First-principles data

[ωB97M-V//PBE0-D3(BJ)] gas-phase reaction [BeH2]2 → 2 BeH2 (remark: not checked against measurements): enthalpy of dissociation at 298 K = 124.4 kJ mol⁻¹, reaction Gibbs free energy at 298 K and 1 bar = 89 kJ mol⁻¹, reaction Gibbs free energy at 500 K and 1 bar = 64 kJ mol⁻¹, reaction Gibbs free energy at 700 K and 1 bar = 39 kJ mol⁻¹